DFT results

## Rh(PF₃)₃(ads) on RhAl(110) with Al/Rh termination
rev-vdW-DF2 results
net Bader charge on the adsorbate: -0.93 e
work function change on adsorption (one adsorbate per 1.77 nm²): 0.26 eV
highest harmonic wavenumber of the adsorbate: 844 cm-1

## amorphous In-Ga-Zn oxide (In:Ga:Zn = 2:2:1), O atom (bonded to 2 In and 1 Ga; 3.18 Å from the defect) at interstitial H (charge -1; as H on metal; nearest metals Ga at 1.8 Å, In at 2.0 Å, In at 2.7 Å, In at 3.0 Å and Ga at 3.0 Å)
HSE06 on r2SCAN geometries results
remark: such values missed their lab check; a learned potential made the glass; usually not the lowest form at this charge
quadrupole coupling C_Q of ¹⁷O: 5.32 MHz

## amorphous In-Zn oxide (In:Zn = 1:1), O atom (neighbours Zn at 2.04 Å (which has 4 O), Zn at 2.07 Å (4 O), In at 2.15 Å (5 O), In at 2.21 Å (6 O); 2.74 Å from the defect) at an O vacancy (charge 0; the missing O was bonded to 2 In and 2 Zn; nearest metals Zn at 1.6 Å, In at 2.0 Å, Zn at 2.1 Å, In at 2.3 Å and Zn at 3.4 Å)
r2SCAN with half a core hole results
remark: such values missed their lab check; a learned potential made the glass; it may ionize in a larger cell
shift of the onset of the O K-edge absorption (relative to the same atom without the defect): -0.53 eV
shift of the centroid of the O K-edge absorption (relative to the same atom without the defect): -0.28 eV

## amorphous Ga-Zn-O with Ga:Zn = 5:1, O vacancy (charge +1; the missing O was bonded to 2 Ga and 1 Zn; nearest metals Ga at 1.5 Å, Zn at 2.3 Å, Ga at 2.4 Å, Ga at 3.0 Å and Zn at 3.5 Å)
HSE06 on r2SCAN geometries results
remark: not checked against measurements; a learned potential made the glass; this form is never the stable one in HSE06
standard deviation of the whole ESR pattern from In, Ga and H hyperfine splittings: 113.5 mT
standard deviation of the whole ESR pattern from In, Ga and H hyperfine splittings (without the nucleus that adds most): 2.6 mT
participation ratio of the spin (as a share of a cell of about 170 atoms): 0.022

## hydroxylated anatase TiO2(001), with 4.7 terminal OH per nm²
r2SCAN+rVV10 results
remark: the real surface's reconstruction is left out; a thin slab's edges, which may be those of its other face
valence band maximum relative to the vacuum level: -7.98 eV
conduction band minimum relative to the vacuum level: -5.15 eV

## melt-quenched amorphous InGaZnO₄ (quench rate 270 K/ps), O atom (bonded to 2 In and 2 Ga; 2.81 Å from the defect) at interstitial H (charge +1; as a hydroxyl; nearest metals Zn at 2.5 Å, In at 2.8 Å, In at 2.8 Å, Ga at 3.0 Å and In at 3.1 Å)
r²SCAN results
remark: such values missed their lab check; a learned potential made the glass
quadrupole coupling C_Q of ¹⁷O: 3.33 MHz
field-gradient asymmetry η: 0.56

## Hf(NMe2)4 adsorbed on hydroxylated monoclinic HfO2(-111), with 2.3 terminal OH and 2.3 bridging OH per nm², associative (non-dissociative) adsorption at 0.76 nm⁻²
r2SCAN+rVV10 results
remark: at best metastable, as a reacted form is lower in r2SCAN+rVV10
deformation energy of the surface: 1.52 eV
deformation energy of the adsorbate: 3.13 eV
interaction energy of the deformed adsorbate and surface: -7.75 eV
nonlocal dispersion term of the adsorption energy: -1.19 eV

## aqueous conversion of [Al(C6H4O2)2(H2O)2]⁻ (octahedral, singlet, ligand bound by 4 phenolic O) to [Al(C6H4O2)(C6H5O2)(OH)]⁻ (tetrahedral, singlet, ligand bound by 3 phenolic O, protonated at phenolic O), balanced by liquid water; ligand, in any protonation state: catecholate
r2SCAN-D4/SMD//B3LYP-D4 with no outer waters results
remark: not checked against measurements
standard Gibbs energy change at 25 °C: 19.4 kJ/mol

## Ru(0001) with no preadsorbed species, band of the symmetric Mo-O stretch of O bonded to Mo and Ru (one mode per cell) at the reacting site after the step MoO2Cl2 → MoO2Cl* + Cl*, 1.0 nm² per periodic cell
PBEsol results
remark: not checked against measurements; the product may have lower forms
infrared intensity (per cell, field normal to the surface): 0.8 km/mol

## D022 tantalum trialuminide, Al3Ti-type structure
LAK results
remark: not checked against measurements
Fermi surface area summed over both spins: 5.66 Å⁻²
mean Fermi velocity: 4.60 ×10⁵ m/s
density of states at the Fermi level: 0.193 states/(eV atom)

## amorphous Si3N4 with 4.3 F and 4.3 NH per nm², band of the N-H stretch of hydrogen-bonded NH bonded to two Si (one mode per cell), 1.2 nm² cell
rev-vdW-DF2 results
remark: not checked against measurements; one small patch, and a learned potential made the glass
infrared intensity (per cell, field normal to the surface): 11 km/mol

## surface reaction C₂H₂(ads) → 2 CH(ads) on Rh(111) with CO preadsorbed at a coverage of 6.0 nm⁻², slab cell with a surface area of 1.01 nm²
r2SCAN+rVV10//rev-vdW-DF2 results
remark: not checked against measurements; the slab's lower magnetic state isn't used
reaction energy (each species adsorbed separately): -0.42 eV

## the gas-phase reaction ZrI4 → ZrI3 + I
ωB97M-V//PBE0-D3(BJ) results
remark: not checked against measurements
bond dissociation enthalpy at 298 K: 305.9 kJ/mol
Gibbs energy of reaction at 298 K and 1 bar: 261 kJ/mol
Gibbs energy of reaction at 500 K and 1 bar: 229 kJ/mol
Gibbs energy of reaction at 700 K and 1 bar: 197 kJ/mol

## Pb₃RuLa₅ (P6₃/mcm, no. 193), cell and coordinates from the r²SCAN meta-GGA
LAK + Boltzmann transport with a constant relaxation time results
remark: the same calculation in r2SCAN missed its lab check on Hall coefficients for a constant mean free path; the mean Hall coefficient's sign depends on the scattering that is assumed; so anisotropic that a polycrystal's value can lie far from the mean
ordinary weak-field Hall coefficient at 295 K (negative if electron-like) (field along a): -4.58 ×10⁻¹⁰ m³/C
ordinary weak-field Hall coefficient at 295 K (negative if electron-like) (field along c): 2.37 ×10⁻¹⁰ m³/C
ordinary weak-field Hall coefficient at 295 K (negative if electron-like) (averaged over directions): -2.26 ×10⁻¹⁰ m³/C

## antipolar orthorhombic Pbca Hf₀.₅Zr₀.₅O₂ with a cerium cation fraction of 25%, zero pressure, one Hf₁₂Zr₁₂Ce₈O₆₄ SQS
r2SCAN+rVV10 results
effective coordination number of O: 3.4
mean bond length of O: 2.173 Å

## atomic P adlayer on Al-terminated θ-CuAl₂(001), slab cell with a surface area of 1.46 nm²
RPBE//rev-vdW-DF2 results
remark: not checked against measurements; the surface itself rearranges
mean formation energy per adsorbate (5.5 per nm², against PH3(g) and H2(g)): -1.26 eV
mean formation energy per adsorbate (6.2 per nm², against PH3(g) and H2(g)): -1.12 eV
mean formation energy per adsorbate (6.8 per nm², against PH3(g) and H2(g)): -0.98 eV
mean formation energy per adsorbate (8.2 per nm², against PH3(g) and H2(g)): -0.72 eV